tetragonal At2 Cl2 Cs2 Pb1 in I4/mmm by r2SCAN → elastic constant C13 4.51 GPa, elastic constant C33 24.27 GPa, elastic constant C44 2.23 GPa, Poisson's ratio (Hill average) 0.317
tetragonal Co2 W1 Zn1 in P4/mmm by WC → elastic constant C13 188.9 GPa, elastic constant C33 301.1 GPa, elastic constant C44 161.4 GPa, Poisson's ratio (Hill average) 0.294, longitudinal speed of sound in a polycrystal 5.574 km/s, transverse speed of sound in a polycrystal 3.013 km/s
trigonal N2 Sb1 U2 in P-3m1 by PBEsol → elastic constant C13 82.22 GPa, elastic constant C33 216.7 GPa, elastic constant C44 94.20 GPa, Poisson's ratio (Hill average) 0.278, longitudinal speed of sound in a polycrystal 4.511 km/s, transverse speed of sound in a polycrystal 2.501 km/s
tetragonal Mo1 Nb2 V1 in P4/mmm by r2SCAN → elastic constant C13 147.8 GPa, elastic constant C33 303.7 GPa, elastic constant C44 10.07 GPa, Poisson's ratio (Hill average) 0.429, longitudinal speed of sound in a polycrystal 5.301 km/s, transverse speed of sound in a polycrystal 1.872 km/s
rhombohedral Rb1 Rh1 S2 in R3m by BEEF-vdW → elastic constant C13 31.80 GPa, elastic constant C33 93.99 GPa, elastic constant C44 26.83 GPa, Poisson's ratio (Hill average) 0.269, longitudinal speed of sound in a polycrystal 4.650 km/s, transverse speed of sound in a polycrystal 2.613 km/s
tetragonal In1 Li3 in I4/mmm by r2SCAN → elastic constant C13 21.63 GPa, elastic constant C33 33.99 GPa, elastic constant C44 28.02 GPa, Poisson's ratio (Hill average) 0.250, longitudinal speed of sound in a polycrystal 3.877 km/s, transverse speed of sound in a polycrystal 2.238 km/s
trigonal Cs2 I6 Na1 V1 in P-3m1 by PBEsol → elastic constant C13 2.01 GPa, elastic constant C33 12.97 GPa, elastic constant C44 1.56 GPa, Poisson's ratio (Hill average) 0.301, longitudinal speed of sound in a polycrystal 1.827 km/s, transverse speed of sound in a polycrystal 0.974 km/s
rhombohedral Cs1 La1 Se1 Te1 in R3m by BLYP → elastic constant C13 13.64 GPa, elastic constant C33 41.06 GPa, elastic constant C44 12.81 GPa, Poisson's ratio (Hill average) 0.257, longitudinal speed of sound in a polycrystal 3.023 km/s, transverse speed of sound in a polycrystal 1.729 km/s